gaseous PdMe2(PMe3), name: dimethyl(trimethylphosphine)palladium / ωB97M-V without VV10//ωB97X-D3(BJ) (remark: not checked against measurements) / mean static electronic polarizability 19.7 Å³
gaseous SePh2, name: diphenylselenium / ωB97M-V without VV10//ωB97X-D3(BJ) (remark: not checked against measurements) / mean static electronic polarizability 25.3 Å³
gaseous ScH(OiPr)2, name: hydridodiisopropoxoscandium / ωB97M-V without VV10//ωB97X-D3(BJ) (remark: not checked against measurements) / mean static electronic polarizability 18.5 Å³
gaseous Sn(MeCp)2, name: bis(methylcyclopentadienyl)tin / ωB97M-V without VV10//ωB97X-D3(BJ) (remark: not checked against measurements) / mean static electronic polarizability 27.1 Å³